{"compound": "CaAuAgSiGe", "space_group": "C2221", "method": "vdW-DF2", "formation energy [eV atom⁻¹]": -0.28}
{"compound": "Ag4CaAs2", "space_group": "R-3m", "method": "DFT-PBEsol", "formation energy [eV atom⁻¹]": -0.30}
{"compound": "Zn2SnSiN4", "space_group": "I-4", "method": "DFT-PBEsol", "formation energy [eV atom⁻¹]": -0.46}
{"compound": "HfZrGe2O8", "space_group": "Cm", "method": "DFT-HSE06", "formation energy [eV atom⁻¹]": -2.58}
{"compound": "TaRuNiZn", "space_group": "F-43m", "method": "SevenNet-l3i5 (machine-learned potential)", "formation energy [eV atom⁻¹]": -0.30}
{"compound": "Sc2Sn", "space_group": "P63/mmc", "method": "r2SCAN+SOC", "formation energy [eV atom⁻¹]": -0.62}
{"compound": "NbVN2", "space_group": "Pmm2", "system": "periodic 3/3 multilayer", "method": "DFT-PBEsol", "formation energy [eV atom⁻¹]": -1.28}
{"compound": "Au3NbSe2Te2", "space_group": "Cmm2", "method": "rSCAN", "remark": "doubtful: it includes the strain energy of another functional's geometry", "formation energy [eV atom⁻¹]": -0.35}
{"compound": "ScAlGa", "space_group": "Cmcm", "method": "DFT-r2SCAN", "formation energy [eV atom⁻¹]": -0.57}
{"compound": "Ba2SrS3", "space_group": "P-3m1", "method": "MACE-MPA-0 (machine-learned potential)", "formation energy [eV atom⁻¹]": -2.09}
{"compound": "Pt4Ag6LiAu", "space_group": "I4/mmm", "method": "DFT-PBEsol", "formation energy [eV atom⁻¹]": -0.06}
{"compound": "Zn2AsBr", "space_group": "I-42d", "method": "SevenNet-0 (machine-learned potential)", "formation energy [eV atom⁻¹]": -0.42}
{"compound": "Nb3RuN4", "space_group": "P-3m1", "method": "PET-MAD-S 1.6 (machine-learned potential)", "formation energy [eV atom⁻¹]": -0.86}
{"compound": "Cs2Be2Br3Cl3", "space_group": "P1", "method": "optPBE-vdW", "formation energy [eV atom⁻¹]": -1.83}
{"compound": "Mg4Rh3Ir", "space_group": "R-3m", "method": "BEEF-vdW", "formation energy [eV atom⁻¹]": -0.44}
{"compound": "In2Ga4PAs5", "space_group": "Pmm2", "method": "r2SCAN+rVV10", "remark": "doubtful: it includes the strain energy of another functional's geometry", "formation energy [eV atom⁻¹]": -0.40}
{"compound": "W2CrFe", "space_group": "Fm-3m", "method": "DFT-PBEsol", "formation energy [eV atom⁻¹]": 0.13}
{"compound": "YTiNi4Ga2", "space_group": "P-6m2", "method": "SOGGA", "formation energy [eV atom⁻¹]": -0.54}
{"compound": "Mg4HgSeTe4", "space_group": "Imm2", "method": "DFT-r2SCAN", "formation energy [eV atom⁻¹]": -0.92}
{"compound": "CuAlSi2O6", "space_group": "R32", "method": "DFT-PBEsol", "formation energy [eV atom⁻¹]": -2.16}
{"compound": "TaHfC2", "space_group": "R3m", "method": "SevenNet-0 (machine-learned potential)", "formation energy [eV atom⁻¹]": -0.67}
{"compound": "Au3SiF7", "space_group": "Cm", "method": "MS0", "remark": "doubtful: it includes the strain energy of another functional's geometry", "formation energy [eV atom⁻¹]": -1.52}
{"compound": "V4Rh", "space_group": "C2/m", "method": "DFT-HSE06", "formation energy [eV atom⁻¹]": -0.32}
{"compound": "BaSrTiSe4", "space_group": "P21/m", "method": "WC", "remark": "doubtful: it includes the strain energy of another functional's geometry", "formation energy [eV atom⁻¹]": -1.65}
{"compound": "LuRu2RhB2", "space_group": "Cmmm", "method": "BLYP", "formation energy [eV atom⁻¹]": -0.51}
{"compound": "Al7P5As2", "space_group": "R3m", "method": "DFT-PBEsol", "formation energy [eV atom⁻¹]": -0.53}
{"compound": "Sc2VZn", "space_group": "P4/mmm", "method": "DFT-r2SCAN", "remark": "not the ground state; doubtful", "formation energy [eV atom⁻¹]": -0.01}
{"compound": "LiTiIrSn", "space_group": "F-43m", "method": "mBEEF", "formation energy [eV atom⁻¹]": -0.81}
{"compound": "V2PdAsS4", "space_group": "P-3m1", "method": "TM", "remark": "doubtful: it includes the strain energy of another functional's geometry", "formation energy [eV atom⁻¹]": -0.71}
{"compound": "LaYO2H2", "space_group": "P-4m2", "method": "vdW-DF2", "remark": "doubtful: it includes the strain energy of another functional's geometry", "formation energy [eV atom⁻¹]": -2.53}
{"compound": "GaAsSiS", "space_group": "P3m1", "method": "DFT (LDA)", "formation energy [eV atom⁻¹]": -0.36}
{"compound": "NaCaP", "space_group": "P-62m", "method": "optB88-vdW", "formation energy [eV atom⁻¹]": -0.96}